Calculated properties

According to r²SCAN, the (310) surface of ScTi2O5 (space group C2/c) has a work function of 3.58 eV.
At the r2SCAN+rVV10 level, a trigonal NiV$_{2}$S$_{4}$(0001) slab (space group P$\bar{3}$m1) shows a work function of 6.02 eV.
At the r2SCAN+rVV10 level, a tetragonal LaTh$_{4}$N$_{5}$(310) slab (space group I4/m) shows a work function of 2.50 eV.
According to r²SCAN, a tetragonal Ta$_{2}$Cu(321) slab (space group I4/mcm) has a work function of 4.20 eV.
At the GGA-PBEsol level, a tetragonal Hf$_{2}$Ge(111) slab (space group I4/mcm) shows a work function of 3.93 eV.
According to r²SCAN, a CsCl-type IrAl(210) slab has a work function of 4.59 eV.
At the r²SCAN level, a cubic WRu$_{2}$Zn(331) slab (space group Fm$\bar{3}$m) shows a work function of 4.59 eV.
According to r2SCAN+rVV10, a rhombohedral HfTaC$_{2}$(10$\bar{1}$4) slab (space group R$\bar{3}$m) has a work function of 3.54 eV.
At the r²SCAN level, a monoclinic Mg$_{4}$Ag$_{2}$Ga$_{5}$(10$\bar{1}$) slab (space group P2/m) shows a work function of 4.32 eV.
At the r²SCAN level, a hexagonal MoGe$_{2}$(11$\bar{2}$1) slab (space group P6$_{2}$22) shows a work function of 4.43 eV.
At the r²SCAN level, a tetragonal Gd$_{2}$Zn(103) slab (space group I4/mmm) shows a work function of 3.42 eV.
At the r²SCAN level, a hexagonal Zr$_{5}$NiSb$_{3}$(0001) slab (space group P6$_{3}$/mcm) (treated as non-magnetic) shows a work function of 3.31 eV.
At the r²SCAN level, the (001) facet of molybdenum manganese boride (MoMnB2) (space group Pmmn) (no spin) shows a work function of 4.54 eV.
According to r²SCAN, a hexagonal Ta$_{4}$Cu$_{3}$(10$\bar{1}$3) slab (space group P6/mmm) has a work function of 4.14 eV.
According to r2SCAN+rVV10, an orthorhombic HfAsS(011) slab (space group Immm) has a work function of 4.91 eV.
At the GGA-PBEsol level, a tetragonal NiRh$_{3}$(111) slab (space group I4/mmm) shows a work function of 4.96 eV.
At the r2SCAN+rVV10 level, a famatinite Cu$_{3}$SbS$_{4}$(102) slab (space group I$\bar{4}$2m) shows a work function of 5.41 eV.
At the r²SCAN level, a trigonal Ti$_{3}$Ni$_{4}$Ga$_{2}$(0001) slab (space group P$\bar{3}$m1) (treated as non-magnetic) shows a work function of 2.90 eV.
According to r²SCAN, an orthorhombic Fe$_{3}$Ni(100) slab (space group Cmmm) has a work function of 4.13 eV.
According to r²SCAN, the (312) surface of Zr2Pt (space group I4/mcm) has a work function of 3.84 eV.
According to r2SCAN+rVV10, a monoclinic Pd$_{5}$Se$_{4}$(001) slab (space group P2$_{1}$/c) has a work function of 5.34 eV.
At the GGA-PBEsol level, an A15 Nb$_{3}$Si(221) slab shows a work function of 3.86 eV.
According to r²SCAN, an orthorhombic GdFeNi$_{4}$(100) slab (space group Cmmm) has a work function of 3.87 eV.
According to r²SCAN, an orthorhombic LiMg$_{2}$Ag$_{2}$(130) slab (space group Cmcm) has a work function of 3.28 eV.